1. triclinic Pd6Pt2Ge (palladium platinum germanide) (P-1): DFT (r2SCAN) mean Bader basin volume (Pd) 14.8 Å³, mean Bader basin volume (Pt) 16.6 Å³, mean Bader basin volume (Ge) 12.7 Å³
2. Sc3Ni8Au (R3m): DFT (r2SCAN) mean Bader basin volume (Sc) 10.3 Å³, mean Bader basin volume (Ni) 13.4 Å³, mean Bader basin volume (Au) 19.9 Å³
3. LaAu4GaAl8 (I4/mmm): DFT (r2SCAN) mean Bader basin volume (La) 22.3 Å³, mean Bader basin volume (Au) 36.9 Å³, mean Bader basin volume (Ga) 26.0 Å³, mean Bader basin volume (Al) 8.6 Å³
4. KMgAuTe2 (Cmme): r²SCAN+rVV10 mean Bader basin volume (K) 24.3 Å³, mean Bader basin volume (Mg) 7.2 Å³, mean Bader basin volume (Au) 30.8 Å³, mean Bader basin volume (Te) 49.1 Å³
5. tetragonal RhPdPt2 intermetallic (P4/mmm): DFT (r2SCAN) mean Bader basin volume (Rh) 13.3 Å³, mean Bader basin volume (Pd) 14.2 Å³, mean Bader basin volume (Pt) 16.0 Å³
6. tetragonal Cr2AlSi3 (chromium aluminum silicide) (P4mm): DFT (r2SCAN) mean Bader basin volume (Cr) 11.9 Å³, mean Bader basin volume (Al) 6.4 Å³, mean Bader basin volume (Si) 14.2 Å³
7. triclinic Ag2PbBiF8 (silver lead bismuth fluoride) (P-1): DFT (r2SCAN) mean Bader basin volume (Ag) 17.3 Å³, mean Bader basin volume (Pb) 20.5 Å³, mean Bader basin volume (Bi) 16.6 Å³, mean Bader basin volume (F) 14.0 Å³
8. rhombohedral Sr2Pt7 intermetallic (R-3m): DFT (r2SCAN) mean Bader basin volume (Sr) 16.8 Å³, mean Bader basin volume (Pt) 19.7 Å³
9. Mg4AlB10 (P6/mmm): DFT (r2SCAN) mean Bader basin volume (Mg) 4.9 Å³, mean Bader basin volume (Al) 4.1 Å³, mean Bader basin volume (B) 11.6 Å³
10. orthorhombic Hg3Te2Se (Imm2): r²SCAN+rVV10 mean Bader basin volume (Hg) 29.1 Å³, mean Bader basin volume (Te) 38.9 Å³, mean Bader basin volume (Se) 31.4 Å³
11. Rh5ZnAl4 (P4/mmm): DFT (r2SCAN) mean Bader basin volume (Rh) 20.3 Å³, mean Bader basin volume (Zn) 10.6 Å³, mean Bader basin volume (Al) 4.9 Å³
12. monoclinic NbV5C3 (niobium vanadium carbide) (C2/m): DFT (r2SCAN) mean Bader basin volume (Nb) 14.6 Å³, mean Bader basin volume (V) 11.0 Å³, mean Bader basin volume (C) 11.6 Å³
13. orthorhombic BaCa3Ge2 (barium calcium germanide) (Pmc2_1): DFT (r2SCAN) mean Bader basin volume (Ba) 31.0 Å³, mean Bader basin volume (Ca) 17.0 Å³, mean Bader basin volume (Ge) 51.5 Å³
14. TiRuRhSb (I-4m2): DFT (r2SCAN) mean Bader basin volume (Ti) 9.6 Å³, mean Bader basin volume (Ru) 17.5 Å³, mean Bader basin volume (Rh) 17.2 Å³, mean Bader basin volume (Sb) 17.6 Å³
15. triclinic RbH2ICl8 (P-1): r²SCAN+rVV10 mean Bader basin volume (Rb) 28.8 Å³, mean Bader basin volume (H) 3.9 Å³, mean Bader basin volume (I) 16.8 Å³, mean Bader basin volume (Cl) 32.1 Å³
16. tetragonal RbNa3SnO4 (rubidium sodium tin oxide) (I4_1/a): DFT (r2SCAN) mean Bader basin volume (Rb) 26.5 Å³, mean Bader basin volume (Na) 9.2 Å³, mean Bader basin volume (Sn) 14.4 Å³, mean Bader basin volume (O) 21.0 Å³
17. monoclinic Cu3SnSe3S (Cm): DFT (r2SCAN) mean Bader basin volume (Cu) 14.5 Å³, mean Bader basin volume (Sn) 20.9 Å³, mean Bader basin volume (Se) 27.8 Å³, mean Bader basin volume (S) 24.3 Å³
18. orthorhombic YbNiGe2 (ytterbium nickel germanide) (Immm): DFT (r2SCAN) mean Bader basin volume (Yb) 15.4 Å³, mean Bader basin volume (Ni) 14.6 Å³, mean Bader basin volume (Ge) 19.7 Å³
19. monoclinic Rb3K2OsO6 (rubidium potassium osmium oxide) (C2/m): DFT (r2SCAN) mean Bader basin volume (Rb) 24.8 Å³, mean Bader basin volume (K) 18.7 Å³, mean Bader basin volume (Os) 9.8 Å³, mean Bader basin volume (O) 15.2 Å³
20. orthorhombic RbAlBr4 (rubidium aluminum bromide) (Pnma): r²SCAN+rVV10 mean Bader basin volume (Rb) 31.0 Å³, mean Bader basin volume (Al) 5.2 Å³, mean Bader basin volume (Br) 42.8 Å³
21. ScZrAl (P4/nmm): DFT (r2SCAN) mean Bader basin volume (Sc) 16.2 Å³, mean Bader basin volume (Zr) 20.1 Å³, mean Bader basin volume (Al) 25.3 Å³
22. GdNiO3 (Pnma): r²SCAN+U mean Bader basin volume (Gd) 13.6 Å³, mean Bader basin volume (Ni) 7.3 Å³, mean Bader basin volume (O) 11.1 Å³
23. cubic ZnAl5S8 (zinc aluminum sulfide) (F-43m): DFT (r2SCAN) mean Bader basin volume (Zn) 13.2 Å³, mean Bader basin volume (Al) 5.1 Å³, mean Bader basin volume (S) 26.6 Å³
24. tetragonal Ti2NbFe3 intermetallic (P4/mmm): DFT (r2SCAN) mean Bader basin volume (Ti) 10.3 Å³, mean Bader basin volume (Nb) 14.4 Å³, mean Bader basin volume (Fe) 16.1 Å³
25. tetragonal Fe4Pd15Sn intermetallic (P4/mmm): DFT (r2SCAN) mean Bader basin volume (Fe) 10.9 Å³, mean Bader basin volume (Pd) 15.7 Å³, mean Bader basin volume (Sn) 15.3 Å³
26. tetragonal RhPd12Cu3 intermetallic (P4/mmm): DFT (r2SCAN) mean Bader basin volume (Rh) 14.7 Å³, mean Bader basin volume (Pd) 15.0 Å³, mean Bader basin volume (Cu) 11.2 Å³
27. monoclinic Li3Mg2IrO6 (lithium magnesium iridium oxide) (C2/m): DFT (r2SCAN) mean Bader basin volume (Li) 3.0 Å³, mean Bader basin volume (Mg) 4.4 Å³, mean Bader basin volume (Ir) 11.2 Å³, mean Bader basin volume (O) 13.5 Å³
28. triclinic C9H6N3O7Tb (P-1): r²SCAN+rVV10 mean Bader basin volume (Tb) 13.5 Å³, mean Bader basin volume (C) 7.8 Å³, mean Bader basin volume (O) 15.9 Å³, mean Bader basin volume (N) 13.7 Å³, mean Bader basin volume (H) 3.9 Å³
29. monoclinic Sr2Ag2Sn intermetallic (C2/c): DFT (r2SCAN) mean Bader basin volume (Sr) 21.0 Å³, mean Bader basin volume (Ag) 28.8 Å³, mean Bader basin volume (Sn) 39.5 Å³
30. MgPtCuZn (F-43m): DFT (r2SCAN) mean Bader basin volume (Mg) 5.1 Å³, mean Bader basin volume (Pt) 24.8 Å³, mean Bader basin volume (Cu) 14.8 Å³, mean Bader basin volume (Zn) 12.4 Å³
31. orthorhombic Li2GeO3 (Cmc2_1): DFT (r2SCAN) mean Bader basin volume (Li) 3.0 Å³, mean Bader basin volume (Ge) 7.9 Å³, mean Bader basin volume (O) 16.4 Å³
32. tetragonal Ti3FeAs2 (titanium iron arsenide) (P-4m2): DFT (r2SCAN) mean Bader basin volume (Ti) 10.9 Å³, mean Bader basin volume (Fe) 13.8 Å³, mean Bader basin volume (As) 22.0 Å³